First-principles data

Crystal, Theory, Reactant Hf-N distance to the leaving group [angstrom], Cumulative Wiberg-Mayer bond order of the leaving ligand to the remaining fragment, Inverse compliance constant of the breaking bond [N/m], Bader charge of the leaving ligand in the reactant [e], Unrelaxed electronic dissociation energy [kJ mol⁻¹]
gas-phase reaction HfEt(NMe2)3 → HfEt(NMe2)2 + NMe2, PBE0-D3(BJ), 2.025, 1.00, 308, -0.59, 421
gas-phase reaction Hf(NMe2)3(NEt2) → Hf(NMe2)3 + NEt2, PBE0-D3(BJ), 2.038, 0.95, 292, -0.61, 415
gas-phase reaction Hf(MeCp)(NEtMe)3 → Hf(MeCp)(NEtMe)2 + NEtMe, PBE0-D3(BJ), 2.055, 0.92, 274, -0.62, 398
gas-phase reaction Hf(MeCp)(NMe2)3 → Hf(MeCp)(NMe2)2 + NMe2, PBE0-D3(BJ), 2.050, 0.93, 276, -0.61, 392